{"formula": "reaction 7 Al(CH3CH(CH2)CH3)3(g) + Ti(CH3)2Cp2(g) → Al3Ti(s) + 2 Al(CH3CH(CH2)CH3)2(CH3)(g) + 2 AlCp(g) + 17 CH3C(CH2)CH3(g) + 17/2 H2(g)", "xc": "r2SCAN+rVV10//rev-vdW-DF2", "remark": "this method missed its lab check, putting depositions too far uphill", "ΔE_elec of reaction [eV]": 15.70, "Gibbs free energy of reaction at 200 °C and 1 bar partial pressure of each gas [eV]": -2.31, "Gibbs free energy of reaction at 300 °C and 1 bar partial pressure of each gas [eV]": -5.52, "Gibbs free energy of reaction at 400 °C and 1 bar partial pressure of each gas [eV]": -8.74}
{"formula": "gas-phase dissociative attachment (e + Nb(OH)3 → OH⁻ + Nb(OH)2)", "xc": "r2SCAN-D4//ωB97X-D3(BJ)", "remark": "not checked against measurements; a ground state's spin is unsure", "E_th (thermochemical, 0 K) [eV]": 2.61}
{"formula": "single gas-phase pair of neutral Li and Cr atoms", "case": "lowest electronic state found, relative to the separate atoms", "xc": "scalar-relativistic PBE0", "remark": "not checked against measurements", "interatomic potential energy U(r) at r = 0.3 Å [eV]": 700.8, "interatomic potential energy U(r) at r = 0.35 Å [eV]": 477.9, "interatomic potential energy U(r) at r = 0.4 Å [eV]": 337.2, "interatomic potential energy U(r) at r = 0.45 Å [eV]": 245.8, "interatomic potential energy U(r) at r = 0.5 Å [eV]": 184.4, "interatomic potential energy U(r) at r = 0.6 Å [eV]": 110.4}
{"formula": "CCHCHCO* → CCHCHC* + O* on Ni(111)", "xc": "optB88-vdW//rev-vdW-DF2", "remark": "the same calculation in rev-vdW-DF2 missed its lab check", "transition-state energy relative to the adsorbed reactant [eV]": 1.12}